Computed values

Q: What does ωB97M-V/C-PCM//B3LYP-D4 give for HO2⁻-driven aqueous oxidation of Si-H in the SiH(NH2)2-H model cluster of hydrogen-rich nitride or polysilazane (3 extra explicit H2O, [etchant] = 1 M, multistep oxidation pathway) (remark: this method missed its lab check; probably too high, as this functional overestimates saddles with a long O-O bond)?
A: The Gibbs energy of the fourth transition state relative to the separated reactants (H-O forms, Si-H breaks, O-O breaks and H transfer, 25 °C) is 54.5 kJ/mol.

Task: estimate the PBE0-D3(BJ)/SMD//B3LYP-D4 result for neutral Si–N bond hydrolysis in SiF3–NHSi(CH3)3 (SiCN cluster model) in water (3 additional explicit water molecules, pure water, associative mechanism) (remark: this method missed its lab check; no saddle was found, so a constrained structure stands in for it).
Answer: Gibbs free energy of the fourth transition state (Si-N bond cleavage) relative to the separated reactants at 25 °C 6.5 kJ mol⁻¹